With HSE06, we obtain for the complex formed by vanadium at the Si position and P at the C position in 4H-silicon carbide (4H polytype, charge +1, spin 1/2, on the quasi-cubic site of C and the quasi-cubic site of Si, about Cs symmetry, nucleus: Si with 3 C at 1.86 to 1.87 Å and 1 P at 2.17 Å, 3.76 Å from the atom with the most spin, mean of 2 alike) (remark: the isotropic part lacks core polarization) a Fermi-contact hyperfine coupling a for silicon-29 of -7.56 MHz and a silicon-29 dipolar hyperfine coupling constant (A∥ − A_iso)/2 of -1.05 MHz. With r2SCAN on HSE06 geometries, we obtain for a Te–Pt defect pair (Te_Si–Pt_Si) in silicon (charge +1, spin 1/2, about Cs symmetry, nucleus: Si with 3 Si at 2.32 to 2.36 Å and 1 Pt at 2.33 Å, 2.33 Å from the atom with the most spin) (remark: the isotropic part lacks core polarization) a Fermi-contact hyperfine coupling a for silicon-29 of -84.4 MHz and a silicon-29 dipolar hyperfine coupling constant (A∥ − A_iso)/2 of -22.4 MHz.